When Zr4Se5S3 in P1, No. 1 is calculated with rev-vdW-DF2 (remark: doubtful: it includes the strain energy of another functional's geometry), the energy relative to the composition-weighted average of ZrS2 and ZrSe2 in their P21/c forms is 15.41 meV per atom. We ran rev-vdW-DF2 on the antifluorite Ir2P(111) surface (t_film = 9.7 Å) and found that its work function is 5.28 eV. When the (11-20) surface of In2GaAs3 in P3m1 (6.3 Å film) is calculated with DFT-LDA, the VBM depth below vacuum is 5.05 eV. When MoGeSi in I4mm, No. 107 is calculated with DFT (PBEsol), the volume is 14.1 Å³ per atom. We ran SevenNet-l3i5 (machine-learned potential) on In_{Pt} (site 3 of 3) in Pt4SSe7 in Pm, No. 6 (on 1 of 8 sublattice sites) (remark: doubtful: it includes the strain energy of another functional's geometry) and found that its substitution energy is 0.07 eV. We ran DFT (PBEsol) on the L12 ScIn3(111) surface in Pm-3m, No. 221 (t_film = 10.3 Å) (remark: doubtful) and found that its near-Fermi-level density of states (DOS, window half-width ≈ 0.2 eV) is 0.540 states/eV per atom. We ran PET-OMat-S (machine-learned potential) on the (10-10) surface of C14 ScMn2 in P63/mmc (8.4 Å film) and found that its surface formation energy is 1.76 J m⁻². When the SiGeN2O(100) surface in P21, No. 4 (t_film = 19.1 Å) is calculated with HSE06@PBE, the conduction band minimum below the vacuum level is 2.98 eV.